- CsKS in P4/nmm: GGA-PBEsol lowest zone-center optical phonon frequency (negative if imaginary) 44.20 cm⁻¹